DFT results

Within r2SCAN with HSE06 band edges, TiSb2 in contact with SiGe(110) (remark: this method failed its lab check) is found to have a Schottky barrier to the conduction band of 0.67 eV and a Schottky barrier to the valence band of 0.37 eV.

Within r2SCAN+rVV10 with HSE06 band edges, tetragonal AgGaS2(101) grown on tetragonal TeO2(110) is found to have an Ev(film) - Ev(substrate) of 0.80 eV and an Ec(film) - Ec(substrate) of -1.05 eV.

fcc Pb(110) on a sillenite Bi12GeO20(110) substrate was studied in r2SCAN+rVV10 with HSE06 band edges (remark: this method failed a lab check: a barrier's change between two metals on one substrate), where its Schottky barrier to the valence band equals 2.59 eV.

Ca5Si3 in contact with Si(001), with interfacial Sc was studied in r2SCAN with HSE06 band edges (remark: this method failed its lab check), where its Schottky barrier to the conduction band equals 0.07 eV and its Schottky barrier to the valence band equals 1.05 eV.